Simulation summary

Compound & Space group & Theory & Result \\
\hline
Fe3O2(BO3) & Pbam, #55 & r²SCAN+U shifted to the HSE06 gap & long-wavelength limit of the optical refractive index n∞ 2.17; high-frequency dielectric constant ε∞ 4.69; 589 nm refractive index 1.84; birefringence in the long-wavelength limit 0.214; Δn(589 nm) 0.773; direct absorption edge (α = 1 μm⁻¹) 1.55 eV \\
TaNbNi & Ima2, #46 & r2SCAN meta-GGA & NN Ni–Ni separation 2.42 Å; dNN(Nb–Ni) 2.63 Å; dNN(Ta–Ni) 2.63 Å \\
Co5IrPt6 & Immm, #71 & r2SCAN meta-GGA & average Bader volume per Co atom 10.0 Å^3; average Bader volume per Ir atom 15.5 Å^3; average Bader volume per Pt atom 16.5 Å^3 \\
CsTaWO6 & Imma, #74 & r2SCAN meta-GGA & energy above the convex hull 7 meV atom⁻¹; cohesive energy Ec 6.46 eV atom⁻¹; ρ 7.03 g/cm^3; formation energy per atom including spin-orbit coupling -2.718 eV atom⁻¹ \\
Y6ZnTe5 & C2/m, #12 & r²SCAN+rVV10 & average Bader volume per Y atom 17.4 Å^3; average Bader volume per Zn atom 35.0 Å^3; average Bader volume per Te atom 40.8 Å^3 \\
Rb2CeCl4F2 & C2/m & r²SCAN+rVV10 & main component Vzz of the EFG tensor at Rb 2.36 ×10²¹ V/m²; η of the EFG at Rb 0.92; abs(CQ) for Rb 7.62 MHz; highest ν_NQR(Rb) 4.31 MHz; main component Vzz of the EFG tensor at Ce -19.7 ×10²¹ V/m²; η of the EFG at Ce 0.23 \\
Y2HfO5 & C2/c, #15 & r²SCAN shifted to the HSE06 gap & long-wavelength limit of the optical refractive index n∞ 1.93; high-frequency dielectric constant ε∞ 3.71; 589 nm refractive index 1.96; birefringence in the long-wavelength limit 0.062; Δn(589 nm) 0.066; Abbe number Vd 46 \\
Fe3NiAs8 & P2/m, #10 & r2SCAN meta-GGA & Fe 3d PDOS at EF (states/eV/Fe atom) 0.50; Ni 3d PDOS at EF (states/eV/Ni atom) 0.14; As 4s PDOS at EF (states/eV/As atom) 0.010; As 4p PDOS at EF (states/eV/As atom) 0.099 \\
K2PuAs2O6 & C2/m, #12 & r2SCAN meta-GGA & E_form -2.13 eV atom⁻¹ \\
Rb3U4O12 & R-3m, #166 & r²SCAN+U & Bader partial charge averaged over Rb sites 0.84 e; Bader partial charge averaged over U sites 2.91 e; Bader partial charge averaged over O sites -1.18 e \\
Cs3NpBr6 & P21/c & r²SCAN+rVV10 & mean atomic volume 43.3 Å³/atom \\
NiPdGe & P-62m, #189 & r2SCAN meta-GGA & interband ε2 at 0.5 eV 34; interband ε2 at 0.75 eV 24; interband ε2 at 1 eV 30; interband ε2 at 1.25 eV 38; interband ε2 at 1.5 eV 31; interband ε2 at 2 eV 19 \\
KLi4Ag3F12 & Im-3 & r2SCAN meta-GGA & dNN(Li–F) 2.02 Å; dNN(Ag–F) 2.04 Å; dNN(K–F) 2.75 Å \\
TiV2Mo2 & Cmcm, #63 & r2SCAN meta-GGA & elastic constant C11 276 GPa; elastic constant C12 140 GPa; elastic constant C13 185 GPa; elastic constant C22 290 GPa; elastic constant C23 147 GPa; elastic constant C33 251 GPa \\
ordered Ba0.5Sr0.5Mg3 & Amm2, #38 & r2SCAN meta-GGA & ρλ along the worst axis 21.8 ×10⁻¹⁶ Ω m² \\
HfTiPdAg & P4mm, #99 & r2SCAN meta-GGA & Hf 5d PDOS at EF (states/eV/Hf atom) 0.48; Ti 3d PDOS at EF (states/eV/Ti atom) 0.85; Pd 4d PDOS at EF (states/eV/Pd atom) 0.095; Ag 4d PDOS at EF (states/eV/Ag atom) 0.032 \\
Fr2BeSe2 & C2/m & r²SCAN+rVV10 & main component Vzz of the EFG tensor at Be 0.88 ×10²¹ V/m²; η of the EFG at Be 0.37; abs(CQ) for Be 1.12 MHz; highest ν_NQR(Be) 0.573 MHz \\
ScGaAl & P63/mmc, #194 & r2SCAN meta-GGA & main component Vzz of the EFG tensor at Sc -2.75 ×10²¹ V/m²; η of the EFG at Sc 0.00; abs(CQ) for Sc 14.6 MHz; highest ν_NQR(Sc) 3.14 MHz; main component Vzz of the EFG tensor at Ga 4.50 ×10²¹ V/m²; η of the EFG at Ga 0.00 \\
Pt(IO3)4 & P-1, #2 & r²SCAN+rVV10 & energy above the convex hull 13 meV atom⁻¹; cohesive energy Ec 3.06 eV atom⁻¹; ρ 5.98 g/cm^3; formation energy per atom including spin-orbit coupling -0.336 eV atom⁻¹ \\
Ca2In3Ga2 & C2/m, #12 & r2SCAN meta-GGA & average Bader volume per Ca atom 15.1 Å^3; average Bader volume per In atom 29.6 Å^3; average Bader volume per Ga atom 26.1 Å^3 \\
Ti2PtZn & I4/mmm, #139 & r2SCAN meta-GGA & Ti 3d electron count per atom (filled states) 3.0; titanium 3d band centre (filled states only, Fermi level at zero) -1.77 eV; Pt 5d electron count per atom (filled states) 9.0; platinum 5d band centre (filled states only, Fermi level at zero) -3.96 eV; Zn 3d electron count per atom (filled states) 9.9; zinc 3d band centre (filled states only, Fermi level at zero) -7.35 eV \\
BaHf(AsO4)2 & C2/m, #12 & r²SCAN+SOC & hole-band spin splitting 0.00 meV; k-linear spin-splitting coefficient of the valence band 0.00 eV Å; magnitude of the conduction-band spin splitting 0.00 meV; spin-splitting strength α in the conduction band 0.00 eV Å \\
Hf2Pt2GaSb & I-42d & r²SCAN+SOC & hole-band spin splitting 25 meV; magnitude of the conduction-band spin splitting 8 meV; spin-splitting strength α in the conduction band 0.20 eV Å \\
Sr2ZnTeO6 & C2/m & r2SCAN meta-GGA & splitting of the top two valence bands 0.03 eV \\